DFT results

| crystal | space group | method | result |
|---|---|---|---|
| Sr<sub>3</sub>SbAs | P2<sub>1</sub>/c, no. 14 | r²SCAN+rVV10 | per-atom electron population of the occupied As(4p) states 4.9; VBM-referenced center of mass of the occupied As 4p partial DOS -1.09 eV |
| MnRhTiO<sub>6</sub> | P-31c, no. 163 | r²SCAN+U | mean atoms-in-molecules (AIM) basin volume for Mn 6.9 Å^3; mean atoms-in-molecules (AIM) basin volume for Rh 10.6 Å^3; mean atoms-in-molecules (AIM) basin volume for Ti 6.6 Å^3; mean atoms-in-molecules (AIM) basin volume for O 10.7 Å^3 |